Computed values

Task: estimate the LDA result for Al4Zr2C5 (R-3m).
Answer: theoretical band gap 0.0 eV

Task: estimate the r²SCAN+D3(BJ) result for C$_{23}$H$_{11}$F$_5$O$_2$S$_2$ (P-1, no. 2) (under 1 GPa) (remark: doubtful: the cell isn't fully relaxed).
Answer: lowest optical phonon at the zone centre (negative if imaginary) 38.63 cm⁻¹

Task: estimate the AM05 result for Cs2RuCl5Br (I4mm) (+0.75% uniaxial strain along [100]).
Answer: density of states within about 0.2 eV of the Fermi level 0.770 states/eV per atom, spin polarisation near the Fermi level -99.99 % and largest spin moment on one atom 1.412 μB

Task: estimate the HSE06 result for SrCuTeO$_6$ (P312, no. 149).
Answer: net moment 0.1 μB per atom

Q: What does r²SCAN+D3(BJ) give for HgCl$_2$ (Pnma, no. 62) (+3% equibiaxial strain in (100))?
A: The energy relative to the unstrained cell is 3.322 meV/atom and the mean in-plane stress, positive in tension is 0.734 GPa.

Q: What does evGW0@r²SCAN give for ordered Ta$_{1.5}$Nb$_{0.5}$O$_5$ (P1, no. 1) (uniaxially strained by +3% along [100], zero transverse strain)?
A: The theoretical smallest direct gap is 4.763 eV.

Q: What does PBEsol give for Pb$_4$MgS$_3$Se$_2$ (I4mm, no. 107) (+1.5% [100]/[001] shear strain)?
A: The energy relative to the unstrained cell is 0.197 meV/atom and the shear stress is 0.167 GPa.

Q: What does PBEsol give for YFeCd$_5$ (P4/mmm, no. 123) (+0.8% equibiaxial strain in (110)) (remark: not the ground state)?
A: The volume is 22 Å³ per atom.

Q: What does r²SCAN give for YIn$_3$N$_4$ (Pm-3m, no. 221)?
A: The density is 7.668 g/cm³, the mean distance to the nearest neighbour is 2.366 Å, the lattice constant a is 4.732 Å and the mean distance from the Y site to its 6 nearest neighbours is 2.366 Å.

Task: estimate the r²SCAN result for Y$_4$HfAu$_5$ (P4/mmm, no. 123) (in the unit cell of Y$_4$HfRh$_5$).
Answer: mean distance to the nearest neighbour 2.909 Å and mean distance from the Au site to its first shell of neighbours 3.101 Å

Task: estimate the rev-vdW-DF2 result for RuO4 (C2/c).
Answer: volume 15 Å³ per atom

Q: What does r²SCAN-L give for C5H4N2O3S2 (P-1) (at 1 GPa)?
A: The theoretical band gap is 2.1 eV.

Q: What does HSE06 give for L12 PdCu$_3$ (Pm-3m, no. 221) (uniaxially strained by +1.5% along [110], zero transverse strain)?
A: The theoretical band gap is 0.0 eV.
In experiments on unstrained PdCu3 (Fm-3m), the band gap is 0 eV (a metal, no gap).

Task: estimate the r²SCAN+D3(BJ) result for C$_{12}$H$_{16}$CdN$_2$Se$_8$ (C2/m, no. 12).
Answer: mean electron mass 1.32 electron masses

Task: estimate the PBEsol result for MnMo$_7$ (P4/mmm, no. 123) (under biaxial strain of +1.6% in the (100) plane, other dimensions fixed).
Answer: mean distance to the nearest neighbour 2.693 Å, shortest distance from Mn to its first shell of neighbours 2.691 Å and longest distance from Mn to its first shell of neighbours 2.721 Å

Task: estimate the PBEsol result for HfSi$_2$O$_6$ (C222, no. 21).
Answer: volume 17 Å³ per atom